Relaxed structures from a DFT study of C on Sb's site at the Al core of the 30° Shockley partial in AlSb (F-43m)

They can include metastable forms and reference structures, such as a clean host or a free molecule. Learned potentials proposed many of the starting structures, and made any amorphous part.

The defect in the dipole's cell (Al288CSb287, charge +1), relaxed in r2SCAN:
576
Lattice="23.3494 -21.4254 1.0394 22.1577 21.4254 -0.9375 0 0 17.4789" pbc="T T T"
Sb 13.61 10.252 -0.398
Al 31.306 11.119 -0.334
Al 16.147 11.15 -0.276
Sb 16.168 13.841 -0.263
Sb 18.733 6.688 -0.211
Sb 26.319 6.67 -0.172
Al 21.264 7.567 -0.172
Al 28.834 7.557 -0.234
Sb 21.23 10.242 -0.194
Sb 28.794 10.227 -0.241
Al 23.757 11.124 -0.186
Sb 23.754 13.8 -0.154
Al 18.715 14.709 -0.173
Al 26.274 14.686 -0.184
Sb 23.883 3.109 -0.079
Al 18.809 4.015 -0.134
Al 26.396 3.999 -0.098
Sb 18.773 17.388 -0.093
Sb 26.294 17.362 -0.106
Al 21.315 18.291 -0.056
Sb 14.121 -0.487 0.138
Al 24.015 0.438 0.051
Al 16.577 0.458 0.052
Al 14.144 -3.17 0.299
Al 29.269 -3.11 0.276
Sb 31.909 -7.559 0.43
Sb 34.474 -3.911 0.448
Al 11.687 -6.87 0.497
Al 34.438 -6.62 0.532
Sb 11.713 -4.239 0.506
Sb 9.142 -7.648 0.638
Al 6.643 -3.16 0.767
Al 37.03 -3.057 0.903
Sb 6.689 -0.464 0.923
Al 4.239 0.483 1.029
Sb 44.85 -0.45 1.135
Al 42.342 0.461 1.185
Sb 37.168 -0.4 1.319
Sb 4.595 3.14 1.31
Al 7.167 4.008 1.39
Sb 7.23 6.689 1.493
Sb 35.041 3.254 1.64
Al 37.55 4.074 1.612
Sb 37.607 6.74 1.638
Al 9.783 7.545 1.701
Sb 12.44 3.074 1.827
Al 32.622 7.545 1.76
Sb 32.589 10.221 1.807
Al 12.339 11.168 1.763
Sb 14.911 6.684 1.87
Sb 30.11 6.679 1.938
Sb 17.426 10.256 1.924
Sb 10.431 -0.671 1.995
Al 14.971 4.005 1.957
Al 30.244 4.013 1.967
Sb 22.533 6.675 2.022
Al 17.448 7.575 1.958
Al 25.056 7.558 2.013
Sb 25.016 10.231 1.997
Al 19.963 11.134 1.987
Al 27.536 11.112 1.953
Sb 19.973 13.812 2.015
Sb 27.522 13.783 1.985
Al 22.504 14.7 2.039
Sb 20.087 3.119 2.077
Sb 27.718 3.119 2.064
Al 22.612 4.002 2.095
Sb 22.551 17.378 2.122
Al 25.077 18.281 2.106
Sb 25.302 -0.453 2.243
Sb 32.737 -0.449 2.165
Al 27.803 0.45 2.224
Sb 20.319 -18.286 2.34
Al 22.862 -17.391 2.328
Sb 17.742 -0.447 2.296
Al 12.818 0.446 2.254
Al 20.251 0.451 2.252
Sb 22.971 -14.717 2.429
Al 25.503 -13.828 2.445
Sb 22.933 -4.011 2.38
Al 17.882 -3.121 2.405
Al 25.454 -3.124 2.391
Al 17.955 -13.802 2.5
Sb 17.973 -11.132 2.528
Sb 25.536 -11.15 2.479
Al 28.07 -10.265 2.531
Al 20.489 -10.246 2.481
Sb 20.471 -7.573 2.465
Sb 28.067 -7.586 2.504
Al 15.422 -6.708 2.546
Al 22.991 -6.685 2.451
Sb 15.381 -4.032 2.498
Sb 30.561 -4.014 2.495
Al 30.598 -6.693 2.589
Al 10.398 -3.287 2.617
Al 33.081 -3.074 2.551
Al 35.053 0.76 2.586
Sb 33.16 -11.182 2.691
Al 12.936 -10.292 2.67
Sb 12.922 -7.629 2.707
Sb 35.713 -7.557 2.746
Al 7.879 -6.77 2.838
Sb 7.885 -4.103 2.902
Al 38.262 -6.702 2.967
Al 8.149 0.45 2.998
Sb 38.327 -4.024 3.052
Al 40.886 -3.14 3.151
Sb 3.063 -0.46 3.218
Al 0.57 0.462 3.266
Sb 41.137 -0.47 3.367
Al 38.648 0.417 3.443
Sb 8.488 3.078 3.561
Sb 38.786 3.108 3.741
Al 36.373 7.613 3.845
Al 11.07 3.907 3.943
Al 33.885 4.152 3.925
Sb 11.068 6.612 3.917
Sb 33.845 6.79 3.98
Al 13.605 7.55 4.031
Sb 13.608 10.247 3.973
Al 31.33 11.101 4.019
Al 28.849 7.562 4.132
Sb 28.808 10.232 4.125
Al 16.149 11.132 4.103
Sb 16.173 13.815 4.124
Sb 16.264 3.116 4.184
Sb 31.444 3.106 4.178
Al 18.802 4.008 4.244
Al 26.433 4 4.249
Sb 18.727 6.685 4.162
Sb 26.335 6.672 4.194
Al 21.261 7.565 4.2
Sb 21.23 10.242 4.177
Al 23.759 11.127 4.186
Sb 23.762 13.806 4.217
Al 18.713 14.697 4.207
Al 26.288 14.694 4.186
Sb 23.912 3.115 4.282
Sb 18.773 17.374 4.296
Sb 26.333 17.375 4.264
Al 21.308 18.28 4.324
Sb 29.034 -0.461 4.441
Sb 21.548 -0.447 4.431
Al 24.053 0.445 4.423
Al 31.53 0.418 4.375
Al 16.416 0.451 4.449
Sb 24.127 -18.285 4.507
Al 26.674 -17.389 4.535
Al 19.127 -17.39 4.578
Sb 26.767 -14.712 4.633
Al 21.723 -13.819 4.626
Sb 24.257 -7.579 4.645
Sb 19.156 -4.013 4.587
Sb 26.731 -4.023 4.598
Al 21.667 -3.119 4.557
Al 29.253 -3.124 4.644
Sb 13.884 -0.469 4.562
Sb 19.205 -14.713 4.663
Al 29.309 -13.83 4.706
Sb 21.746 -11.142 4.662
Sb 29.351 -11.145 4.729
Al 24.271 -10.255 4.662
Al 16.721 -10.25 4.725
Sb 16.701 -7.581 4.717
Al 19.212 -6.686 4.652
Al 26.785 -6.698 4.675
Al 14.101 -3.14 4.672
Sb 14.217 -11.158 4.822
Sb 31.911 -7.563 4.794
Sb 34.48 -3.911 4.786
Al 31.892 -10.259 4.851
Al 11.628 -6.7 4.874
Al 34.443 -6.619 4.894
Sb 11.592 -4.001 4.889
Sb 9.141 -7.649 5.001
Al 6.706 -3.169 5.136
Al 37.063 -3.106 5.232
Sb 6.956 -0.481 5.24
Al 35.122 0.751 5.217
Al 4.422 0.451 5.368
Sb 44.829 -0.463 5.535
Sb 37.429 -0.474 5.644
Al 42.345 0.46 5.589
Sb 4.609 3.125 5.67
Al 7.174 3.997 5.74
Al 37.604 4.1 5.944
Sb 7.236 6.681 5.851
Sb 37.633 6.756 6.015
Sb 35.115 3.259 6.128
Al 9.786 7.542 6.064
Al 12.337 11.168 6.131
Sb 12.398 3.047 6.219
Sb 14.898 6.666 6.245
Al 32.598 7.604 6.199
Sb 32.581 10.262 6.212
Al 14.947 3.981 6.335
Sb 30.104 6.679 6.317
Al 17.438 7.564 6.333
Sb 17.421 10.247 6.304
Al 27.543 11.103 6.324
Sb 20.109 3.123 6.443
Al 30.18 4.009 6.354
Sb 22.542 6.675 6.39
Al 25.065 7.552 6.381
Sb 25.022 10.225 6.365
Al 19.959 11.128 6.36
Sb 19.974 13.807 6.392
Sb 27.52 13.773 6.359
Al 22.505 14.699 6.41
Sb 32.995 -0.379 6.519
Sb 27.678 3.109 6.459
Al 22.638 4.003 6.462
Sb 22.556 17.377 6.495
Al 25.083 18.286 6.467
Sb 25.3 -0.456 6.636
Sb 17.771 -0.45 6.6
Al 27.804 0.44 6.617
Al 20.272 0.453 6.59
Sb 20.374 -18.289 6.748
Al 22.898 -17.385 6.718
Sb 22.979 -14.709 6.804
Al 25.507 -13.815 6.819
Sb 20.472 -7.568 6.842
Al 22.992 -6.684 6.825
Sb 15.385 -4.035 6.839
Sb 22.932 -4.01 6.758
Al 17.886 -3.122 6.761
Al 25.452 -3.127 6.765
Al 12.665 0.426 6.805
Al 17.982 -13.792 6.864
Sb 17.981 -11.124 6.903
Sb 25.543 -11.137 6.851
Al 28.077 -10.254 6.903
Al 20.496 -10.24 6.854
Sb 28.08 -7.572 6.874
Al 15.43 -6.708 6.903
Sb 30.592 -3.991 6.852
Al 33.118 -3.038 6.889
Al 12.942 -10.293 7.005
Sb 12.928 -7.632 7.002
Al 30.615 -6.676 6.952
Sb 33.16 -11.185 7.059
Sb 35.707 -7.558 7.114
Al 7.883 -6.8 7.219
Al 10.373 -3.285 7.192
Al 38.259 -6.712 7.344
Sb 7.868 -4.131 7.308
Sb 38.316 -4.032 7.427
Al 40.874 -3.14 7.529
Sb 3.101 -0.453 7.528
Al 0.6 0.462 7.612
Al 7.994 0.48 7.552
Sb 10.366 -0.666 7.806
Sb 41.112 -0.466 7.773
Al 38.647 0.499 7.814
Sb 8.451 3.111 7.949
Sb 38.791 3.159 8.116
Al 36.38 7.629 8.222
Al 11.049 3.925 8.324
Sb 11.06 6.626 8.29
Sb 13.606 10.254 8.343
Al 33.894 4.075 8.397
Sb 33.875 6.732 8.367
Al 13.601 7.556 8.401
Al 31.322 11.088 8.43
Sb 16.284 3.116 8.547
Sb 18.734 6.689 8.53
Al 28.844 7.55 8.514
Sb 21.231 10.241 8.547
Sb 28.802 10.219 8.503
Al 16.147 11.143 8.48
Sb 16.169 13.832 8.509
Sb 31.427 3.139 8.567
Al 18.811 4.016 8.604
Sb 26.33 6.666 8.574
Al 21.265 7.566 8.566
Al 23.759 11.122 8.552
Sb 23.755 13.798 8.587
Al 18.713 14.705 8.58
Al 26.276 14.684 8.555
Sb 26.296 17.36 8.636
Al 31.65 0.482 8.678
Sb 23.913 3.112 8.669
Al 26.436 3.996 8.655
Sb 18.771 17.385 8.673
Al 21.314 18.289 8.697
Sb 29.144 -0.451 8.79
Sb 21.513 -0.444 8.812
Al 24.029 0.441 8.804
Al 16.575 0.458 8.791
Sb 24.139 -18.287 8.9
Al 26.686 -17.392 8.907
Al 21.657 -3.116 8.931
Sb 14.118 -0.489 8.876
Al 19.149 -17.38 8.961
Sb 19.212 -14.705 9.038
Sb 26.771 -14.715 8.999
Al 21.73 -13.813 9
Sb 21.754 -11.137 9.034
Al 24.278 -10.249 9.035
Sb 24.268 -7.572 9.015
Al 19.201 -6.681 9.025
Al 26.796 -6.688 9.044
Sb 19.142 -4.007 8.96
Sb 26.75 -4.011 8.965
Al 14.143 -3.172 9.039
Al 29.278 -3.121 9.002
Al 29.315 -13.84 9.072
Sb 29.352 -11.152 9.098
Al 16.713 -10.246 9.096
Sb 16.686 -7.575 9.091
Sb 14.197 -11.13 9.194
Al 31.892 -10.264 9.22
Sb 31.906 -7.565 9.164
Al 11.688 -6.875 9.237
Sb 11.713 -4.243 9.245
Sb 34.454 -3.918 9.152
Al 34.437 -6.629 9.266
Sb 9.149 -7.672 9.387
Al 6.644 -3.163 9.504
Al 37.024 -3.136 9.6
Sb 6.689 -0.467 9.666
Al 4.24 0.482 9.777
Sb 44.86 -0.453 9.906
Sb 37.344 -0.464 9.95
Al 42.359 0.465 9.971
Sb 4.596 3.14 10.054
Al 7.167 4.009 10.131
Sb 7.23 6.69 10.234
Al 37.612 4.089 10.35
Sb 37.619 6.751 10.393
Al 9.783 7.547 10.443
Al 35.106 0.751 10.478
Al 12.338 11.173 10.505
Sb 12.439 3.074 10.564
Sb 14.911 6.685 10.609
Al 32.635 7.526 10.611
Sb 32.596 10.206 10.601
Sb 10.432 -0.673 10.732
Sb 35.086 3.338 10.718
Al 14.97 4.006 10.693
Sb 30.113 6.682 10.7
Al 17.448 7.573 10.7
Sb 25.017 10.23 10.735
Sb 17.427 10.254 10.673
Al 19.963 11.133 10.729
Al 27.537 11.11 10.693
Sb 27.524 13.781 10.722
Sb 20.088 3.119 10.813
Al 22.613 4.002 10.829
Al 30.247 4.021 10.799
Sb 22.534 6.675 10.761
Al 25.056 7.557 10.753
Sb 19.975 13.812 10.763
Al 22.505 14.699 10.781
Al 25.08 18.28 10.848
Sb 27.731 3.115 10.854
Sb 22.553 17.377 10.87
Sb 17.738 -0.448 11.035
Sb 25.345 -0.448 10.986
Sb 32.834 -0.438 10.988
Al 12.818 0.446 10.992
Al 20.246 0.45 10.99
Al 27.863 0.445 10.965
Al 22.874 -17.388 11.106
Sb 22.944 -4.006 11.122
Al 17.881 -3.122 11.146
Al 25.467 -3.12 11.133
Sb 20.333 -18.284 11.16
Sb 22.975 -14.713 11.18
Al 17.97 -13.797 11.237
Al 25.507 -13.824 11.19
Sb 25.541 -11.145 11.223
Al 20.494 -10.242 11.221
Sb 20.476 -7.569 11.206
Sb 28.075 -7.577 11.245
Al 22.997 -6.681 11.192
Sb 15.38 -4.034 11.239
Sb 30.574 -4.003 11.23
Sb 17.978 -11.128 11.268
Al 28.074 -10.259 11.272
Al 15.422 -6.71 11.289
Al 30.609 -6.687 11.325
Al 33.11 -3.106 11.288
Sb 33.16 -11.178 11.434
Al 12.939 -10.297 11.415
Sb 12.922 -7.633 11.448
Al 10.399 -3.287 11.355
Sb 35.705 -7.548 11.49
Al 7.88 -6.77 11.575
Sb 7.887 -4.104 11.638
Al 38.246 -6.675 11.725
Al 8.154 0.452 11.736
Sb 38.281 -3.975 11.826
Al 40.851 -3.123 11.897
Sb 3.064 -0.461 11.969
Al 0.571 0.462 12.03
Sb 41.04 -0.441 12.124
Al 38.57 0.553 12.199
Sb 8.494 3.079 12.299
Sb 38.649 3.197 12.608
Al 36.366 7.605 12.617
Al 11.075 3.909 12.682
Sb 11.071 6.615 12.656
Sb 13.609 10.252 12.712
Sb 33.893 6.646 12.802
Al 13.607 7.553 12.77
Al 16.146 11.146 12.845
Al 31.319 11.123 12.774
Sb 16.261 3.116 12.92
Sb 18.726 6.681 12.9
Sb 26.327 6.674 12.936
Al 21.258 7.563 12.937
Al 28.841 7.567 12.887
Sb 21.231 10.24 12.916
Sb 28.803 10.237 12.868
Al 23.759 11.126 12.923
Sb 16.166 13.836 12.87
Al 18.708 14.711 12.945
Al 26.289 14.694 12.923
Sb 23.893 3.112 13.023
Sb 31.539 3.177 13.014
Al 18.798 4.005 12.978
Al 26.406 4.003 13.003
Sb 23.766 13.805 12.954
Sb 18.756 17.392 13.036
Sb 26.338 17.374 13.002
Al 24.051 0.442 13.148
Al 21.298 18.286 13.063
Sb 21.546 -0.451 13.163
Sb 29.11 -0.447 13.19
Al 16.412 0.451 13.187
Al 31.59 0.525 13.18
Sb 24.143 -18.287 13.271
Al 26.686 -17.386 13.286
Sb 19.155 -4.019 13.327
Sb 26.753 -4.009 13.341
Al 21.665 -3.123 13.296
Sb 13.881 -0.469 13.301
Al 34.1 3.985 13.282
Al 19.051 -17.382 13.37
Sb 19.189 -14.713 13.414
Sb 26.77 -14.709 13.377
Al 21.714 -13.819 13.373
Al 29.312 -13.826 13.449
Sb 21.742 -11.143 13.405
Al 24.27 -10.251 13.405
Sb 24.264 -7.573 13.386
Al 19.209 -6.692 13.393
Al 26.795 -6.687 13.418
Al 14.1 -3.139 13.412
Al 29.285 -3.114 13.393
Sb 29.352 -11.141 13.471
Al 16.716 -10.262 13.468
Sb 16.698 -7.591 13.458
Sb 31.905 -7.556 13.54
Sb 34.443 -3.914 13.546
Sb 14.212 -11.167 13.566
Al 31.892 -10.255 13.594
Al 11.628 -6.697 13.613
Al 34.436 -6.629 13.647
Sb 11.592 -4 13.628
Sb 9.136 -7.632 13.745
Al 6.709 -3.165 13.87
Al 36.961 -3.004 13.984
Sb 6.966 -0.479 13.977
Al 4.434 0.452 14.107
Sb 44.777 -0.454 14.278
Sb 37.151 -0.274 14.333
Al 42.278 0.47 14.346
Sb 4.625 3.125 14.412
Al 7.186 4 14.48
Sb 7.242 6.684 14.59
Al 37.023 3.958 14.782
Sb 37.542 6.63 14.771
Al 9.791 7.546 14.804
Al 35.072 1.362 14.884
C 35.095 3.318 14.913
Al 32.615 7.608 14.944
Sb 32.577 10.267 14.946
Al 12.341 11.172 14.873
Sb 12.4 3.048 14.958
Sb 14.899 6.667 14.983
Sb 17.424 10.246 15.036
Al 14.948 3.981 15.073
Al 30.15 4.012 15.139
Sb 22.534 6.675 15.128
Sb 30.107 6.686 15.059
Al 17.439 7.564 15.069
Al 25.055 7.556 15.12
Sb 25.015 10.228 15.104
Al 19.961 11.13 15.095
Al 27.534 11.109 15.063
Sb 19.976 13.81 15.123
Sb 27.517 13.778 15.098
Al 22.507 14.7 15.145
Sb 20.093 3.119 15.18
Sb 27.652 3.11 15.199
Al 22.616 4.002 15.198
Sb 22.558 17.378 15.225
Al 25.085 18.286 15.201
Sb 17.767 -0.452 15.336
Al 20.268 0.45 15.322
Al 27.786 0.443 15.338
Sb 25.287 -0.463 15.357
Sb 32.984 -0.271 15.372
Sb 20.348 -18.284 15.498
Al 22.883 -17.381 15.461
Sb 22.975 -14.706 15.546
Sb 22.927 -4.023 15.496
Al 17.883 -3.125 15.499
Al 25.448 -3.133 15.503
Al 12.668 0.428 15.545
Al 17.902 -13.871 15.611
Al 25.506 -13.809 15.559
Sb 17.942 -11.184 15.644
Sb 25.548 -11.129 15.591
Al 20.463 -10.274 15.594
Al 28.084 -10.238 15.644
Sb 20.457 -7.594 15.581
Sb 28.097 -7.55 15.617
Al 15.428 -6.71 15.642
Al 22.979 -6.699 15.564
Sb 15.383 -4.037 15.578
Sb 30.631 -3.934 15.612
Al 12.937 -10.29 15.747
Sb 12.926 -7.63 15.74
Al 30.635 -6.639 15.701
Al 33.178 -2.99 15.685
Sb 33.164 -11.18 15.8
Sb 35.708 -7.551 15.86
Al 10.374 -3.282 15.931
Al 7.874 -6.78 15.956
Sb 7.866 -4.117 16.046
Al 38.242 -6.65 16.07
Sb 38.271 -3.947 16.157
Al 40.844 -3.113 16.263
Sb 3.1 -0.453 16.256
Al 0.597 0.462 16.333
Al 7.999 0.481 16.291
Sb 10.369 -0.664 16.547
Sb 40.972 -0.433 16.504
Al 38.464 0.521 16.629
Al 34.135 3.933 16.629
Sb 8.457 3.111 16.69
Sb 38.632 3.185 16.798
Al 36.347 7.628 16.948
Sb 11.063 6.626 17.029
Sb 33.892 6.618 17.038
Al 11.053 3.925 17.064
Al 13.604 7.555 17.14
Sb 31.556 3.183 17.236
Sb 16.282 3.116 17.288
Sb 21.502 -0.449 17.543
Sb 29.061 -0.446 17.528
Al 31.526 0.531 17.465
Sb 24.149 -18.288 17.623
Al 26.693 -17.39 17.639
Al 19.034 -17.382 17.658
Sb 26.774 -14.713 17.735
Al 21.709 -13.823 17.736
Sb 19.137 -4.013 17.697
Sb 26.744 -4.013 17.704
Al 21.651 -3.121 17.666
Sb 19.184 -14.715 17.777
Al 29.318 -13.837 17.809
Sb 21.741 -11.147 17.771
Sb 29.354 -11.15 17.836
Al 16.704 -10.256 17.833
Al 24.268 -10.255 17.772
Sb 16.682 -7.583 17.828
Sb 24.262 -7.578 17.753
Al 19.196 -6.688 17.762
Al 26.79 -6.69 17.784
Sb 14.189 -11.133 17.933
Al 31.893 -10.259 17.959
